DFT results

GGA-PBEsol gives Nb diffusion along the Σ7 (21-30)[0001] symmetric tilt grain boundary in hcp Ru (remark: the same calculation in r2SCAN missed its lab check) a Q along [4-510] (formation + migration) of 4.47 eV.